Calculated properties

Q: What does r2SCAN meta-GGA give for CsCl-type OsZr?
A: The F_vib(50 K) is 31 meV atom⁻¹, the F_vib(100 K) is 28 meV atom⁻¹, the F_vib(200 K) is 10 meV atom⁻¹, the F_vib(298 K) is -19 meV atom⁻¹, the F_vib(600 K) is -149 meV atom⁻¹ and the F_vib(1000 K) is -382 meV atom⁻¹.

Task: estimate the r2SCAN+rVV10 result for InSb2Se3 (P-3m1) (remark: may be too low, without LO-TO splitting).
Answer: ω_max 206 cm⁻¹

Task: estimate the HSE06 with spin–orbit coupling result for electrons in SrIn2P2 (P63/mmc).
Answer: Seebeck coefficient (1e+18 cm⁻³ doping, 600 K) -407 uV/K, Seebeck coefficient (1e+19 cm⁻³ doping, 600 K) -262 uV/K, Seebeck coefficient (1e+20 cm⁻³ doping, 600 K) -208 uV/K and Seebeck coefficient (1e+21 cm⁻³ doping, 600 K) -94 uV/K

Task: estimate the r2SCAN+U result for Cu2F9K3Ni (P-3m1) (remark: has imaginary modes).
Answer: minimum phonon frequency (negative if imaginary) -283 cm⁻¹